Calculated properties

| Formula | Case | Functional | Remark | Result |
|---|---|---|---|---|
| amorphous InGaZnO<sub>4</sub> (a-InGaZnO<sub>4</sub>) | O atom (bonded to 2 In, 1 Ga and 1 Zn; 3.20 Å from the defect) at an O vacancy holding one H (charge -1; as H on metal; the missing O was bonded to 1 Ga and 3 Zn; nearest metals Zn at 1.6 Å, Zn at 1.8 Å, Ga at 1.9 Å, Zn at 2.0 Å and In at 3.4 Å) | LAK on r2SCAN geometries | such values missed their lab check; a learned potential made the glass; metals trap two of the electrons, and in HSE06 such forms are almost never as stable as charge +1 | C_Q(¹⁷O) -2.76 MHz |
| gaseous doublet CoH(CH3O)Cl2 | - | ωB97X-D3(BJ) | a species has a lower, rearranged form; a species is a high-lying doublet, not what would really form | dipole moment μ 3.22 D |